Computed values

According to transition-state theory on HSE06-D3(BJ)//r2SCAN+rVV10, the reaction B-N-H* + AlCl3 → B-N-AlCl2* + HCl (next cycle's ligand exchange; following N-H* + BCl3 → N-BCl2* + HCl and then N-BCl2* + NH3 → N-BCl(NH2)* + HCl and then N-BCl(NH2)* + NH3 → N-B(NH2)2* + HCl; the grafted B is bonded to one NH of the surface) on β-Si3N4(0001) with 6.0 NH2 and 6.0 NH per nm² (1.50 nm² cell) (remark: r2SCAN+rVV10 missed its lab check on barriers; the products lie above the transition state) has a log10 of the rate constant (s⁻¹) for reaction from the adsorbed state at 100 °C of 3.8, a log10 of the rate constant (s⁻¹) for reaction from the adsorbed state at 200 °C of 5.7, a log10 of the rate constant (s⁻¹) for reaction from the adsorbed state at 300 °C of 7.0 and a log10 of the rate constant (s⁻¹) for reaction from the adsorbed state at 400 °C of 7.9.

At the r²SCAN level, S substituting for P next to N substituting for P in GaP (gallium monophosphide) (charge +1, Cs symmetry, local vibrational mode: the highest of 3) shows a vibrational frequency in the harmonic approximation of 508 cm^-1, a harmonic vibrational frequency (64-site supercell, single k-point) of 510 cm^-1 and a harmonic LVM frequency (defect nitrogen as ¹⁵N instead of ¹⁴N) of 493 cm^-1.